Simulation summary

| compound | space group | system | experimental value | theory | result |
|---|---|---|---|---|---|
| Cs1 Ge1 S4 Sc1 | I222, No. 23 | - | - | HSE | computed least direct gap 3.71 eV |
| MgNi₂Mn₃O₈ (magnesium nickel manganese oxide) | P2/m, No. 10 | - | - | r2SCAN+U | computed least direct gap 1.88 eV |
| Fe2 Mn1 Ni6 O16 Si3 | R3m, No. 160 | - | - | HSE | computed least direct gap 3.05 eV; density 5.24 g/cm³; energy above competing phases 33 meV/atom |
| intermetallic RbKAuBi | P2₁/m, No. 11 | - | - | HSE | computed least direct gap 1.47 eV; computed band gap with spin-orbit coupling 1.20 eV |
| Ge1 Hf2 N4 | Pnma, No. 62 | - | - | r²SCAN | computed least direct gap 1.61 eV |
| AuAlWO₆ (gold aluminum tungsten oxide) | P2₁/m, No. 11 | no spin | - | r²SCAN | computed least direct gap 2.04 eV |
| Cl6 I6 Pt3 Rb2 Ti1 | P1̄, No. 2 | - | - | HSE | computed least direct gap 1.58 eV; computed band gap with spin-orbit coupling 1.46 eV |
| Cs₂KAgF₆ (cesium potassium silver fluoride) | Fm3̄m, No. 225 | - | - | HSE | computed least direct gap 3.09 eV |
| antifluorite potassium hexachlororhenate | - | - | - | HSE | computed least direct gap 3.00 eV |
| CoGa₂TiO₆ (cobalt gallium titanium oxide) | C2/c, No. 15 | - | - | r2SCAN+U | computed least direct gap 2.37 eV |
| Mn₅Fe₂O₈ (manganese iron oxide) | P1, No. 1 | - | - | r2SCAN+U | computed least direct gap 1.02 eV |
| Cd2 H2 Ni1 O4 | R3̄m, No. 166 | - | - | HSE | computed least direct gap 2.34 eV |
| kesterite Ag₂ZnSiS₄ | - | - | Ag2ZnSiS4 (monoclinic, Pc): band gap 3.28 eV (direct), density 4.366 g/cm³ (calculated from X-ray cell) | r2SCANh | computed least direct gap 2.97 eV; density 4.37 g/cm³; energy above competing phases -18 meV/atom |
| Al₂ZrS₅ (aluminum zirconium sulfide) | C2/m, No. 12 | - | - | r2SCAN+rVV10 | computed least direct gap 1.01 eV |
| Ca(BH₄)₂ (calcium borohydride) | P4̄n2, No. 118 | - | - | HSE | computed least direct gap 7.22 eV |
| VO₂ (vanadium dioxide) | Pca2₁, No. 29 | - | VO2 (P21/c): density 4.65 g/cm³ (specific gravity) | HSE | computed least direct gap 2.26 eV; density 4.74 g/cm³; energy above competing phases 26 meV/atom |
| B₄C (boron carbide) | Cc, No. 9 | - | B4C (icosahedral, R-3m): band gap 2.0 eV | HSE | computed least direct gap 3.95 eV |
| RbCuFe₂Se₄ (rubidium copper iron selenide) | P3₁, No. 144 | - | - | HSEsol | computed least direct gap 1.71 eV; computed band gap with spin-orbit coupling 1.61 eV; density 4.88 g/cm³; energy above competing phases 85 meV/atom |
| Al1 In1 S1 Se2 | Cc, No. 9 | - | - | r2SCAN+rVV10 | computed least direct gap 2.28 eV |
| MnO | P42/mnm | - | MnO (manganosite, cubic, Fm-3m): density 5.37 g/cm³ | HSE | computed least direct gap 2.05 eV; density 4.25 g/cm³; energy above competing phases 25 meV/atom |
| Fe1 Ge1 Te3 | Cc, No. 9 | - | - | r2SCAN+rVV10 | computed least direct gap 0.27 eV |
| Ni10Si3O16 | R-3m | - | - | r2SCAN+U | computed least direct gap 3.40 eV |
| Ni₂Al₂O₅ (nickel aluminum oxide) | P1̄, No. 2 | - | - | r2SCAN+U | computed least direct gap 3.57 eV |
| Ni₂Mo₃O₈ (nickel molybdenum oxide) | P6₃mc, No. 186 | - | - | HSE | computed least direct gap 2.89 eV; density 6.30 g/cm³ |
| Al₂WO₅ (aluminum tungsten oxide) | P2₁/c, No. 14 | - | - | HSE | computed least direct gap 0.52 eV; density 7.00 g/cm³ |
| F2 Ge2 S3 | R3c, No. 161 | - | - | r2SCAN+rVV10 | computed least direct gap 3.31 eV |
| LaZr3N5 | C2/m | - | - | r²SCAN | computed least direct gap 0.34 eV |
| Cu3 Ge1 O4 | C2/m, No. 12 | - | - | HSE | computed least direct gap 2.76 eV; density 6.02 g/cm³; energy above competing phases 5 meV/atom |
| Hf₂NbO₆ (hafnium niobium oxide) | P2₁/c, No. 14 | - | - | HSE | computed least direct gap 1.71 eV; density 8.69 g/cm³ |
| LiCdGaTe₃ (lithium cadmium gallium telluride) | C222₁, No. 20 | - | - | HSE | computed least direct gap 2.11 eV; density 4.99 g/cm³; energy above competing phases 7 meV/atom |
| SrMg₄O₅ (strontium magnesium oxide) | Cmcm, No. 63 | - | - | r²SCAN | computed least direct gap 3.36 eV |
| AlBO₃ (aluminum orthoborate) | C2/c, No. 15 | - | - | PBE0 | computed least direct gap 9.65 eV; density 3.82 g/cm³; energy above competing phases 61 meV/atom |